ZnBeTe2 (P-4m2) by the RPA on a reaction (on r2SCAN's orbitals) → ΔE_RPA for decomposition releasing Te(s) 1.03 eV per Te atom